{"formula": "gaseous MeSO3H", "case": "name: methanesulfonic acid", "xc": "r2SCAN-D4//ωB97X-D3(BJ)", "remark": "this method's mean absolute error is over its lab check's limit", "vertical ionization energy [eV]": 11.31}
{"formula": "gaseous SbHF", "case": "name: fluorohydridoantimony", "xc": "B2GP-PLYP-D3(BJ)//ωB97X-D3(BJ)", "remark": "not checked against measurements", "vertical ionization energy [eV]": 8.68, "adiabatic ionisation potential (AIP) [eV]": 8.64, "EA_v [eV]": 1.22, "electron affinity (adiabatic) [eV]": 1.32, "anion vertical detachment energy [eV]": 1.36}
{"formula": "gaseous AlMe3(PH3)", "case": "name: trimethyl(phosphine)aluminium", "xc": "B2GP-PLYP-D3(BJ)//ωB97X-D3(BJ)", "remark": "not checked against measurements", "vertical ionization energy [eV]": 9.13, "adiabatic ionisation potential (AIP) [eV]": 8.10}
{"formula": "gaseous AlH3(NH3)", "case": "name: amminetrihydridoaluminium", "xc": "ωB97M-V//ωB97X-D3(BJ)", "remark": "not checked against measurements", "vertical ionization energy [eV]": 10.03, "adiabatic ionisation potential (AIP) [eV]": 8.90}
{"formula": "gaseous H2SO4", "case": "name: sulfuric acid", "xc": "B2GP-PLYP-D3(BJ)//ωB97X-D3(BJ)", "vertical ionization energy [eV]": 12.47, "adiabatic ionisation potential (AIP) [eV]": 11.42}
{"formula": "gaseous ZrCl(NMe2)", "case": "name: chloro(dimethylamido)zirconium", "xc": "B2GP-PLYP-D3(BJ)//ωB97X-D3(BJ)", "remark": "not checked against measurements; a ground state's spin is unsure", "vertical ionization energy [eV]": 6.39, "adiabatic ionisation potential (AIP) [eV]": 6.12, "EA_v [eV]": 0.73, "electron affinity (adiabatic) [eV]": 0.84}
{"formula": "gaseous Ni(CO)(N2)", "case": "name: carbonyl(dinitrogen)nickel", "xc": "ωB97M-V//ωB97X-D3(BJ)", "remark": "not checked against measurements; unsure, as CCSD(T) disagrees; the double hybrid and the other functionals disagree", "vertical ionization energy [eV]": 7.30, "adiabatic ionisation potential (AIP) [eV]": 7.02}
{"formula": "gaseous SnMe3(CF3)", "case": "name: trimethyl(trifluoromethyl)tin", "xc": "r2SCAN-D4//ωB97X-D3(BJ)", "remark": "not checked against measurements", "vertical ionization energy [eV]": 9.69, "adiabatic ionisation potential (AIP) [eV]": 8.76}